Sc3PtGe3 (C2/m, #12) was studied in DFT-r2SCAN, where its Bader partial charge averaged over Sc sites equals 1.54 e, its Bader partial charge averaged over Pt sites equals -1.53 e and its Bader partial charge averaged over Ge sites equals -1.03 e.
SrCaNi(PO4)2 (P-1, #2) was studied in r2SCAN+U, where its Ni 3d orbital occupancy per atom equals 8.2, its VBM-referenced center of mass of the occupied Ni 3d partial DOS equals -2.62 eV, its P 3p orbital occupancy per atom equals 1.0, its VBM-referenced center of mass of the occupied P 3p partial DOS equals -5.02 eV, its O 2p orbital occupancy per atom equals 5.1 and its VBM-referenced center of mass of the occupied O 2p partial DOS equals -2.77 eV.
Pd6AlSn (P4/mmm) was studied in DFT-r2SCAN (remark: metallic, and in good metals electrons carry most of the heat), where its ratio of bulk to shear moduli (K/G) equals 3.49, its longitudinal sound velocity equals 4.74 km s⁻¹, its transverse wave speed cT equals 2.16 km s⁻¹, its average sound velocity equals 2.43 km s⁻¹, its θ_Debye equals 292 K and its minimum lattice thermal conductivity equals 0.82 W/m·K.
Within r2SCAN + SOC, C32H18F4 (P-1, #2) is found to have a spin splitting of the valence band of 0.00 meV, a linear-in-k valence-band spin-splitting parameter of 0.00 eV Å, a spin splitting of the conduction band of 0.00 meV and a SOC-induced spin-splitting parameter α (conduction band) of 0.00 eV Å.